DFT results

At the DFT-LDA level, the P42/nmc polymorph of HfO₂ with an overall cation-site La occupancy of 12.5%, a compensating O-site vacancy fraction of 3.12% and the dopants ordered to fill contiguous cation planes one at a time, perpendicular to the polar polymorph's c axis (Hf₂₈La₄O₆₂ supercell, cell shape and volume relaxed to zero stress) (remark: not checked against measurements; the tetragonal cell is distorted, and is tetragonal only on average) shows a theoretical band gap (counting any defect levels) of 4.0 eV. At the HSE06 hybrid DFT level, Ge-site P paired with O-site N in quartz-type GeO₂ (ground-state configuration in each charge state) (remark: not checked against measurements) shows a lowest principal value of the elastic dipole (positive if it expands the crystal) (charge 0) of -4.2 eV, a middle principal value of the elastic dipole (positive if it expands the crystal) (charge 0) of -2.2 eV and a highest principal value of the elastic dipole (positive if it expands the crystal) (charge 0) of -0.6 eV. At the ωB97M-V//ωB97X-D3(BJ) level, the gas-phase dissociative ionization e⁻ + As(NHMe)3 → As(NHMe)2 + NHMe⁺ (rearranged) + 2 e⁻ (remark: not checked against measurements) shows a thermochemical threshold energy at 0 K of 8.69 eV. According to PBE0-D3(BJ)//ωB97X-D3(BJ), the gas-phase dissociative ionization e⁻ + Mo(CO)5(NMe3) → Mo(CO)5 + NMe3⁺ + 2 e⁻ (remark: not checked against measurements) has a thermochemical threshold energy at 0 K of 8.86 eV.